First-principles data

CGa4Cl6O (R3m) by SevenNet-0+D3(BJ) (machine-learned potential) (remark: without LO-TO splitting) → highest zone-center phonon frequency 2227 cm⁻¹